Calculated properties

| Compound | Space group | Case | Method | Remark | Result |
|---|---|---|---|---|---|
| InGaZnO₄ (amorphous, low density, 5.24 g/cm³) | - | O atom (bonded to 2 In and 1 Zn; 3.64 Å from the defect) at interstitial H (charge -1; as a hydroxyl; nearest metals Ga at 2.4 Å, Zn at 2.5 Å, Ga at 3.1 Å, Ga at 3.6 Å and Zn at 3.6 Å) | LAK on r2SCAN geometries | such values missed their lab check; a learned potential made the glass; it may ionize in a larger cell; metals trap two of the electrons, and in HSE06 such forms are almost never as stable as charge +1; includes a lasting rearrangement of the glass | nuclear quadrupole coupling constant C_Q of ¹⁷O 4.24 MHz |
| methylated amorphous SiO₂ with 2.8 Si-CH₃/nm² and 1.4 OH/nm² (model of SiOCH) | - | reaction [C2H3O2]* + Ta(NMe2)5 → NMe2* + [C2H3O2]Ta(NMe2)4 (Ta(NMe2)5 = pentakis(dimethylamido)tantalum) at a full inhibitor layer of acetic acid (bound by AcOH + OH* → C2H3O2* + H2O; 0.7 per nm²), 1.45 nm² supercell, gas pressure 10 Pa | transition-state theory on ωB97M-V//r2SCAN+rVV10 | not checked against measurements; one patch of a glass that a learned potential made; the slab may have a lower form; with estimated vibrations | log10(k/s⁻¹) from the adsorbed state at 250 °C -4.7 |
| β-Si₃N₄ | No. 176 | V(Si)–O(N), charge -3, Cs symmetry, local vibrational mode: the only one found about its light atoms, in a phonon gap | HSE06 at r2SCAN's lattice | its lab check passed, but had no case like this; further local modes may be missing; may lie within the host's longitudinal optical band | harmonic vibrational wavenumber 762 cm^-1 |
| Ti at the coincidence interface between Ir(111) and Ti-terminated TiN(111) | - | solute coverage 1 atom per 1.02 nm², 16:13 coincidence cell, 13.9° rotation, TiN strained 0.8% and 0.8% | DFT-PBEsol | the same calculation in r2SCAN missed its lab check; an idealized interface, with no sites tried inside the TiN; the conductor would break within itself first | Rice-Wang change in work of separation per solute atom, solute on the Ir fracture surface (negative if embrittling) -0.42 eV |